A Bi_Mo center in tetragonal MoSi2 (I4/mmm, #139) was studied in RPBE on r²SCAN geometries (remark: not checked against measurements; may not be converged with the cell's size), where its solution energy (against bulk Bi and bulk Mo) equals 7.67 eV. Within rev-vdW-DF2, an ordered monolayer of the alcohol C10H5F17O (R-OH → RO* + ½ H2, R = 1H,1H,2H,2H-perfluorodecyl) on clean molybdenum (110) surface (2.86 molecules/nm², 1 per cell) is found to have a number of gauche bonds in the tails of 0 per cell, a mean number of bonds to the surface of 3 per molecule and a mean bond length from the molecule's O to the surface's Mo of 2.21 Å. C on O's site next to Si on Ga's site in β-Ga2O3 (C2/m) (charge 0, spin 1/2, on the Ga site with 4 O at a mean 1.84 Å and the O site with 3 Ga at a mean 1.87 Å, about C1 symmetry, nucleus: O with 3 Ga at 1.85 to 1.94 Å, 2.97 Å from the atom with the most spin) was studied in HSE06, where its isotropic ¹⁷O hyperfine coupling a equals -10.1 MHz, its axial ¹⁷O hyperfine coupling b (A∥ = a + 2b) equals -4.24 MHz, its quadrupole coupling eQVzz/h of ¹⁷O equals 6.70 MHz, its field-gradient asymmetry η equals 0.09, its net spin on the atom (in its Voronoi cell) equals 0.029 electrons and its net s spin on the atom (in its PAW sphere) equals 0.001 electrons. Within r²SCAN+rVV10, the etch step PF3(g) → F (on 1 Al) + PF2 (on 1 Al and 1 O), with the surface's Al-O parted (PF3 breaking its P-F bond) on clean alpha-Al2O3 (0001) (lateral cell size: 1.37 nm²) is found to have a zero-point correction to the activation barrier (from the adsorbed state) of -0.02 eV, a zero-point correction to the transition-state energy (relative to the separated reactants) of 0.00 eV, a zero-point correction to the adsorption energy before reaction of 0.02 eV and a zero-point correction to the reaction energy (from the separated reactants to the product) of 0.01 eV. A gain peak (mostly the Si-H stretch of SiH bonded to three Si; the lower in wavenumber of 2 such) in the infrared difference spectrum (after less before, reacting groups only, field normal to the surface, 20 cm-1 line width) of the step H2O(g) → OH* + H* (at two bonded surface atoms (bare Si and bare Si)) on otherwise H-covered Si(110) (1.3 nm² cell) was studied in r²SCAN+rVV10 (remark: the product may have lower forms), where its harmonic wavenumber equals 2095 cm-1. Within rev-vdW-DF2, the reaction CuCl* + H* → Cu* + HCl* on Al/Cu-terminated η2-CuAl(001) (axes b < c < a) (remark: this method puts whole depositions too far uphill) is found to have a reaction energy (each species adsorbed separately) of 1.87 eV. A Ga atom (bonded to 4 O; to 5 O without the defect; 3.85 Å from the defect) at an O vacancy (charge +2; the missing O was bonded to 2 Ga and 2 Zn; nearest metals Ga at 2.0 Å, Zn at 2.4 Å, Ga at 2.8 Å, Zn at 2.9 Å and Zn at 3.3 Å) in amorphous In-Ga-Zn oxide (In:Ga:Zn = 1:4:1) was studied in LAK on r²SCAN geometries (remark: such values missed their lab check; a learned potential made the glass), where its quadrupole coupling C_Q of ⁷¹Ga equals 18.7 MHz. Within rev-vdW-DF2, Al(Me-amd)I adsorbed on Al-terminated NiAl(100) (Me-amd: N,N'-dimethylacetamidinate) (remark: this method missed its lab check; some starts fell apart, so it may be short-lived) is found to have a formation energy (against Al(s), CH4(g), NH3(g), HI(g) and H2(g)) of -0.56 eV. Within PBEsol, a kink in a close-packed, triangular-microfaceted step of type B bounding the (111) terrace of cubic Rh (Fm-3m, #225) (unreconstructed kinked (17 19 9) surface with 7.7 Å terraces and a kink every 12.0 Å, mean over Rh sites with CN = 9 (r_cut = 3.20 Å)) is found to have an outward displacement from the bulk site (normal to the vicinal surface) of -0.05 Å, a mean change in its bond lengths from the bulk of -1.0 % and a centre of its occupied d states (relative to the Fermi level) of -2.63 eV. a slab model of the antipolar orthorhombic Pbca HfO2 (010) surface (free-standing, 6 cation layers) (indices w.r.t. 10.0×5.2×5.0 Å cell, O swapped for 2 F on both sides, 2× per side per 50 Å²) was studied in r²SCAN on r²SCAN+rVV10 geometries (remark: not checked against measurements; the bare film is only metastable), where its energy change from the bare film (per O replaced by 2 F, taking up HF and giving off H2O, negative if favorable) equals -3.142 eV. Within ωB97M-V/SMD//B3LYP-D4, Si–C bond cleavage in the SiC or SiCO cluster model SiF3-CH2SiH3 by H3PO4 in aqueous solution (with 3 extra explicit water molecules and 1 M etchant, via an associative route other than the lowest route identified) (remark: this method missed its lab check) is found to have a Gibbs energy barrier at 25 °C (largest rise from the reactants or any minimum reached first) of 160.0 kJ/mol. The band of the Hf-O stretch of O bonded to Hf and Zr (mixed with the Zr-O stretch of O bonded to Hf and Zr; one mode per cell) at the reacting site after the step Zr-O-H* + HfCl4 → Zr-O-HfCl3* + HCl (earlier: ZrCl4 binds at O-H and loses Cl as HCl, then H2O replaces the grafted group's Cl with OH, releasing HCl (three times)) on hydroxylated (101) face of α-cristobalite SiO2 with 4.9 OH nm⁻² present as single silanols (slab model with a cell area of 1.6 nm²) was studied in PBEsol (remark: not checked against measurements; the product may have lower forms; less sure, as it couples to atoms that were held), where its infrared intensity (per cell, field normal to the surface) equals 11 km/mol. Within HSE06, the Hf_La–O_i complex in hexagonal La2O3 (ground-state configuration in each charge state) (remark: the supercell may bias an open shell's anisotropy; not checked against measurements) is found to have a change in formation energy at a hydrostatic volume change of -1.5% (charge +2, Fermi level at the valence band top) of 83 meV, a change in formation energy at a hydrostatic volume change of +1.5% (charge +2, Fermi level at the valence band top) of -84 meV, a change in formation energy at -2% biaxial strain in the (001) plane (charge +2, Fermi level at the valence band top) of 18 meV, a change in formation energy at +2% biaxial strain in the (001) plane (charge +2, Fermi level at the valence band top) of 128 meV, a change in formation energy at -1% strain under uniaxial stress along [100] in the most favourable orientation (charge +2, Fermi level at the valence band top) of 12 meV and a change in formation energy at +1% strain under uniaxial stress along [100] in the most favourable orientation (charge +2, Fermi level at the valence band top) of 6 meV. Within transition-state theory on RPBE with rev-vdW-DF2's prefactor, a single Zr atom adsorbed on clean RuAl(110) (remark: the same calculation in r2SCAN+rVV10 missed its lab check on barriers) is found to have a rate per path of hopping in the easiest direction (25 °C) of 2.5e-06 s⁻¹, a rate per path of hopping in the easiest direction (100 °C) of 0.013 s⁻¹, a rate per path of hopping in the easiest direction (250 °C) of 230 s⁻¹ and a rate per path of hopping in the easiest direction (400 °C) of 53000 s⁻¹. Within r²SCAN+rVV10 on r²SCAN geometries, amorphous Si2N2O with one added Ir atom (E_F at midgap) (remark: not checked against measurements; a learned potential made the glass; no lower charge was tried; the guest binds to a flaw of the glass in some cells) is found to have a most stable charge state of -1 e. The B_C–Be_Si complex in 4H-SiC (P63mc, #186) (4H polytype, charge -2, spin 1/2, on the hexagonal site of Si and the quasi-cubic site of C, about Cs symmetry, nucleus: Be with 3 C at 1.85 Å and 1 B at 2.12 Å, part of the defect, 2.12 Å from the atom with the most spin) was studied in HSE06, where its isotropic ⁹Be hyperfine coupling a equals -6.54 MHz, its axial ⁹Be hyperfine coupling b (A∥ = a + 2b) equals -3.39 MHz, its quadrupole coupling eQVzz/h of ⁹Be equals 1.11 MHz, its field-gradient asymmetry η equals 0.02, its net spin on the atom (in its Voronoi cell) equals 0.167 electrons and its net s spin on the atom (in its PAW sphere) equals 0.006 electrons.